Simulation summary

| Crystal | Space group | Case | Method | Remark | Surface energy [J/m²] |
|---|---|---|---|---|---|
| LaCoPdSb2 | P4/nmm | (110) surface, 4.5 Å film | PBEsol | - | 0.9 |
| (1 0 0) BaCuGa3 surface | I4mm | d_slab = 8.8 Å | LDA | doubtful: it includes the strain energy of another functional's geometry | 1.0 |
| (1 0 0) ordered CdS0.25Se0.5Te0.25 surface | I-42m | d_slab = 12.2 Å | HSE06 | doubtful: the cell's symmetry or starting geometry may have kept it from a lower structure | 0.7 |
| (0 0 1) CoCu2Al8 surface | C2/m | d_slab = 14.9 Å | SevenNet-l3i5 (machine-learned potential) | - | 1.0 |